DFT results

Formula & Symmetry & Functional & Result \\
\hline
Al2VCl8 & C2/c & r2SCAN+U+rVV10 & n(Al 3p) per atom summed over filled states 1.5; n(V 3d) per atom summed over filled states 3.6; occupied V 3d band centre relative to the VBM -0.77 eV; n(Cl 3p) per atom summed over filled states 5.4; occupied Cl 3p band centre relative to the VBM -3.35 eV \\
F8K6Pb & #148 & DFT (r2SCAN) & n(F 2p) per atom summed over filled states 5.8; occupied F 2p band centre relative to the VBM -1.94 eV \\
F6MgV & #5 & r2SCAN+U & n(V 3d) per atom summed over filled states 2.7; occupied V 3d band centre relative to the VBM -4.21 eV; n(F 2p) per atom summed over filled states 5.6; occupied F 2p band centre relative to the VBM -4.16 eV \\
C12H24Br2CaN6O7 & #5 & r2SCAN+rVV10 & n(C 2p) per atom summed over filled states 2.6; occupied C 2p band centre relative to the VBM -5.35 eV; n(O 2p) per atom summed over filled states 4.9; occupied O 2p band centre relative to the VBM -3.69 eV; n(N 2p) per atom summed over filled states 3.7; occupied N 2p band centre relative to the VBM -5.87 eV \\